DFT results

| formula | space group | theory | lowest Γ-point phonon frequency excluding acoustic modes (imaginary reported as negative) [cm^-1] |
|---|---|---|---|
| ordered Ga0.875Al0.125P | P-4m2 | GFN1-xTB (tight binding) | 49.67 |
| SnCN2 | Ima2 | PET-OMAD-S (machine-learned potential) | -741.1 |